First-principles data

Calculations on substitutional F at the O site in a-InGaZnO with In:Ga:Zn = 3:1:2 (nearest neighbors of the original O atom: Ga (1.85 Å), Zn (2.02 Å), Zn (2.05 Å), In (2.11 Å)) with DFT (r2SCAN) (remark: a learned potential made the glass; not checked against measurements; one site in one model; in a larger cell the conduction band may take its electrons; the ion has left its site, so it's more like an interstitial near a neutral vacancy; includes a lasting rearrangement of the glass) yield a transition level below conduction band (+1/-1) of -0.88 eV.
Calculations on a freestanding polar orthorhombic (Pmn2_1) HfO₂ (110) slab with 5 cation layers (indexed in a 3.4 × 5.1 × 3.8 Å basis, double-sided replacement of oxygen with NH, 2 per side per 47 Å² cell) with r2SCAN+rVV10 (remark: not checked against measurements) yield a surface stress along the cell's 7.23 Å edge (positive if tensile) of 3.84 N/m, a surface stress perpendicular to the cell's 7.23 Å edge (positive if tensile) of 3.49 N/m and a magnitude of the shear surface stress along the cell's 7.23 Å edge of 0.32 N/m.
With hybrid DFT (HSE06), we obtain for a substitutional Li impurity at the Zr site (LiZr) in polar orthorhombic zirconia (remark: the host's gap may be too narrow) a transition level above valence band (-1/-3) of 1.73 eV and a transition level below conduction band (-1/-3) of 3.80 eV.
With RPBE//r2SCAN+rVV10, we obtain for the reaction Mg(CH3)* + Cl* → Mg vacancy + MgCl(CH3)(g) at a top Mg atom (originally bonded to 5 Cl) on (101̄4) facet of MgCl₂ (cell area 1.56 nm²) (remark: not checked against measurements) a desorption energy of the etch product of 1.38 eV.
Calculations on the gas-phase ion-pair dissociation e⁻ + CHF₂CF₂CH₂F → CHF₂CFCH₂F⁺ + F⁻ + e⁻ (parent molecule: 1,1,2,2,3-pentafluoropropane) with r2SCAN-D4//ωB97X-D3(BJ) (remark: not checked against measurements) yield a thermochemical threshold energy at 0 K of 10.31 eV.
Calculations on Rh(CH₂CHCH₂)(CO)₂(ads) → Rh(CH₂CHCH)(CO)₂(ads) + H(ads) on Si-terminated RhSi(011) (MnP type, axes b < a < c) with harmonic transition-state theory on r2SCAN+rVV10//rev-vdW-DF2 (remark: the same calculation in rev-vdW-DF2 missed its lab check on barriers; a lower path, on which other bonds change too, may exist) yield a log10 of the forward rate constant in s⁻¹ (200 °C) of 0.1, a log10 of the forward rate constant in s⁻¹ (300 °C) of 2.5, a log10 of the forward rate constant in s⁻¹ (400 °C) of 4.3, a log10 of the backward rate constant in s⁻¹ (300 °C, per site at unit coverages) of 0.9 and a log10 of the reaction probability per collision from the gas (300 °C) of 0.0.
Calculations on a substitutional Co impurity at the Ti site (CoTi) in Ti₂CN (space group I4₁/amd) (alloy with an ordered atomic arrangement) with DFT (r2SCAN) (remark: not checked against measurements) yield a solution energy (against bulk Co and bulk Ti) of 4.34 eV.
With PBEsol on r2SCAN geometries, we obtain for Cu diffusion by exchange with a vacancy in niobium nitride (space group P6̄m2) (substituting for N, as a complex with a vacant N site) (remark: the same calculation in r2SCAN missed its lab check) an activation energy of diffusion at a fixed vacancy concentration of 1.90 eV.
With B3LYP-D4/C-PCM with no outer waters, we obtain for aqueous [Bi(NH3)6(H2O)]³⁺ (capped octahedral, singlet) a highest harmonic wavenumber of 3838 cm-1.
Calculations on the decomposition of surface-bound BCl₃ to surface-bound BCl₂ and chlorine adatom on Co(0001) with optB88-vdW//rev-vdW-DF2 (remark: not checked against measurements) yield a reaction energy (each species adsorbed separately) of -0.55 eV.
With r2SCAN with semicore states, we obtain for an In atom (bonded to 5 O at 2.07 to 2.32 Å) in a-In–Ga–Zn–O with cation ratio In:Ga:Zn = 3:1:1 (defect-free, melt-quenched sample 2) (remark: such values missed their lab check, which had only other elements; a learned potential made the glass) a quadrupole coupling C_Q of ¹¹⁵In of 227 MHz.
Calculations on a Cl atom (bonded to Al of the surface) of the adsorbed product of the step HfCl4 → HfCl3* + Cl* on clean (111) surface of aluminum (surface coverage 0.91 nm⁻²) with RPBE ΔSCF on r2SCAN+rVV10 geometries (remark: its lab check passed, but had no case like this; the product may have lower forms) yield a core-level Cl 2p3/2 binding energy (from the Fermi level, calibrated to one measured line) of 198.03 eV.
Calculations on the reaction MoO2Cl2 → MoO2Cl* + Cl* at a full inhibitor layer of trimethoxy(propyl)silane (bound by Si(nPr)(OMe)3 → SiC6H15O3* + ½ H2; 1.8 per nm²), less one molecule per cell, on bare platinum(111) (supercell area of 1.67 nm²) with optB88-vdW//r2SCAN+rVV10 (remark: not checked against measurements; an unconfirmed saddle) yield a transition-state energy (relative to the separated reactants) of -1.80 eV and a shift of the transition-state energy by the inhibitor (inhibited less uninhibited surface, each at its best site) of -0.69 eV.
With r2SCAN+rVV10//rev-vdW-DF2, we obtain for SiF₃_ads on rhodium (211) (remark: the same calculation in rev-vdW-DF2 missed its lab check; the slab's lower magnetic state isn't used) a formation energy (against HF(g), SiH4(g) and H2(g)) of -5.53 eV.
Calculations on dissociative ionization of gaseous SOI₂ into SOI + I⁺ + 2 e⁻ by electron impact with r2SCAN-D4//ωB97X-D3(BJ) (remark: not checked against measurements) yield a thermochemical threshold energy at 0 K of 11.49 eV.
Calculations on an O atom (bonded to 3 In and 1 Ga; 3.16 Å from the defect) at interstitial H (charge -1; as H on metal; nearest metals In at 1.9 Å, Ga at 2.4 Å, In at 2.6 Å, Ga at 2.9 Å and In at 3.0 Å) in amorphous InGaO_x (In/Ga = 2/1) with DFT (r2SCAN) (remark: not checked against measurements; a learned potential made the glass; usually not the lowest form at this charge; without the cell's charged background, about 0.2 eV higher per unit of positive charge; with the core hole its sign may differ) yield an initial-state O 1s binding-energy shift (relative to its element's mean in the defect-free film) of 0.18 eV and an initial-state O 1s binding-energy shift (relative to the same atom without the defect) of -0.01 eV.
Calculations on a substitutional Zr impurity at the Ga site (ZrGa) in CuAu-ordered Ga₀.₅Al₀.₅As (space group P4̄m2) (alloy with an ordered atomic arrangement) with r2SCAN with HSE06 band edges (remark: such peaks were too low in GaN; this method missed its lab check on levels) yield an emission peak if radiative (hole capture at charge 0) of 1.12 eV.
With r2SCAN + SOC, we obtain for rocksalt lutetium monosulfide (space group Fm3̄m) (r2SCAN-relaxed structure) a mean Fermi velocity of 10.4 ×10⁵ m/s.
Calculations on a substitutional Os impurity at the Ga site (OsGa) in IGZO (space group P2/m) (Ga and Zn ordered in rows, charge +2, spin 1/2, about Cs symmetry, nucleus: O with 1 Os at 1.82 Å, 1 Ga at 2.01 Å and 1 Zn at 2.15 Å, 1.82 Å from the atom with the most spin, mean of 2 alike) with hybrid DFT (HSE06) yield an isotropic ¹⁷O hyperfine coupling a of -9.87 MHz, an axial ¹⁷O hyperfine coupling b (A∥ = a + 2b) of -19.5 MHz, a quadrupole coupling eQVzz/h of ¹⁷O of 6.96 MHz, a field-gradient asymmetry η of 0.52, a net spin on the atom (in its Voronoi cell) of 0.104 electrons and a net s spin on the atom (in its PAW sphere) of 0.002 electrons.
With r2SCAN+rVV10, we obtain for a free-standing brookite TiO₂ nanosheet with (001) faces and 6 cation layers (Miller indices referred to a 9.2 × 5.4 × 5.1 Å cell, 5 H₂O adsorbed per 50 Å² surface cell on each side) (remark: not checked against measurements; some molecules are loosely bound and turn easily; sensitive to the arrangement of H) a magnitude of the difference between its faces' vacuum levels of 0.74 eV and a change in ionisation energy from the bare film (from the bulk band edge, mean of both faces) of -1.12 eV.
Calculations on a substitutional Zn impurity at the Al site (ZnAl) in cubic aluminum phosphide (BTE-RTA, T = 300 K, q = -1, n_def = 1e20 cm⁻³, carrier-phonon scattering not included) with r2SCAN + T-matrix and Boltzmann transport (remark: this method missed its lab check on dopants that give free carriers; the defect's scattering is probably a little low) yield a phonon frequency (below which 50% of the heat is carried) of 2.4 THz and a phonon mean free path (below which 50% of the heat is carried) of 140 nm.
Calculations on Ru divacancy in ruthenium (space group P6₃/mmc) with RPBE + transition-state theory with r2SCAN vibrations (remark: the same calculation in r2SCAN missed its lab check on diffusion in compounds, but not in pure metals) yield a log10 of the defect's own diffusion coefficient in cm²/s at 300 °C (in the basal plane) of -13.5.
With rev-vdW-DF2, we obtain for Zn(C₂H₅)(hfac)* on Cu(111) (hfac: hexafluoroacetylacetonate) a shortest bond from adsorbate Zn to surface Cu of 2.53 Å, a Zn-C bond length within the adsorbate of 2.02 Å, a longest C-C bond length within the adsorbate of 1.55 Å, a longest Zn-O bond length within the adsorbate of 2.07 Å, a O-C bond length within the adsorbate of 1.26 Å and a longest C-F bond length within the adsorbate of 1.36 Å.
With r2SCAN-D4//PBE0-D3(BJ), we obtain for the gas-phase reaction Ge(MeCp)2 → Ge(MeCp) + MeCp (remark: not checked against measurements) a bond dissociation enthalpy at 298 K of 243.4 kJ/mol.
Calculations on the F + Al system (two neutral atoms in free space) (lowest-energy electronic solution found) with scalar-relativistic r2SCAN yield a highest occupied orbital energy (0.8 Å apart) of -3.08 eV, a highest occupied orbital energy (0.9 Å apart) of -5.01 eV, a highest occupied orbital energy (1 Å apart) of -5.37 eV, a highest occupied orbital energy (1.1 Å apart) of -5.51 eV, a highest occupied orbital energy (1.2 Å apart) of -5.64 eV and a highest occupied orbital energy (1.3 Å apart) of -5.78 eV.
Calculations on MoH2(EtCp)2 adsorbed on Mo(110) with rev-vdW-DF2 yield a zero-point energy change on adsorption of -0.22 eV, a net Bader charge on the adsorbate of -1.50 e, a work function change on adsorption (one adsorbate per 1.75 nm²) of -1.07 eV and a highest harmonic wavenumber of the adsorbate of 3136 cm-1.
With LC-ωPBE-D3(BJ)/SMD//B3LYP-D4, we obtain for the aqueous reaction HF + H8O12Si4 (SMILES O[Si]1(O)O[Si](O)(O)O[Si](O)(O)O[Si](O)(O)O1) → Si(OH)3(OSi(OH)2(OSi(OH)2(OSiF(OH)2))) (undissociated molecules at 1 mol/L in pure water, no explicit solvent) (remark: checked against only a few measurements; the continuum hydrates HF too weakly) a Gibbs energy of reaction at 25 °C of -10.8 kJ/mol.
Calculations on a Ga atom (bonded to 4 O at 1.83 to 1.91 Å) in amorphous InGaO_x (In/Ga = 3/1) (defect-free, melt-quenched sample 1) with r2SCAN with semicore states (remark: such values missed their lab check; a learned potential made the glass) yield a quadrupole coupling C_Q of ⁷¹Ga of 14.8 MHz.
Calculations on a C atom (in C8H14HfNO; bonded to H, 2 C and Hf; one of 5 alike) of the adsorbed product of the step O-Hf(C5H5)(NMe2)2* + MeOH → O-Hf(C5H5)(NMe2)(OMe)* + HNMe2 (earlier: HfCp(NMe2)3 binds at O-H and loses NMe2 as HNMe2) on α-cristobalite SiO2(101) with 4.9 single silanols per nm² (coverage 0.61 per nm²) with PBEsol ΔSCF on r2SCAN+rVV10 geometries (remark: its lab check passed, but had no case like this; the product may have lower forms) yield a core-level C 1s binding energy (from the vacuum level of the adsorbate-free surface, calibrated to one measured line) of 290.28 eV.
With HSE06 on r2SCAN geometries, we obtain for an O atom (bonded to 3 Ga; 2.71 Å from the defect) at interstitial H (charge -1; as a hydroxyl; nearest metals Ga at 2.4 Å, Ga at 2.4 Å, Ga at 2.8 Å, Ga at 3.2 Å and Ga at 3.4 Å) in amorphous Ga2O3 (remark: such values missed their lab check; a learned potential made the glass; metals trap two of the electrons, and in HSE06 such forms are almost never as stable as charge +1; includes a lasting rearrangement of the glass) a quadrupole coupling C_Q of ¹⁷O of 5.63 MHz.
With ωB97M-V without VV10//ωB97X-D3(BJ), we obtain for gaseous HfCl3(OCH2CF3) (name: trichloro(2,2,2-trifluoroethoxo)hafnium) (remark: not checked against measurements) a mean static electronic polarizability of 16.5 Å³.
Calculations on an H atom (neighbours Ga at 1.61 Å (which has 4 O), Ga at 2.03 Å (5 O); nearest O at 2.56 and 2.56 Å) at an O vacancy holding one H (charge -1; as H on metal; the missing O was bonded to 3 Ga; nearest metals Ga at 1.9 Å, Ga at 2.0 Å, Ga at 2.6 Å, Ga at 3.2 Å and Ga at 3.4 Å) in amorphous InGaO_x (In/Ga = 1/5) with HSE06 on r2SCAN geometries (remark: such values missed their lab check, which had only other elements; a learned potential made the glass; metals trap two of the electrons, and in HSE06 such forms are almost never as stable as charge +1) yield a quadrupole coupling C_Q of ²H of 0.082 MHz and a field-gradient asymmetry η of 0.09.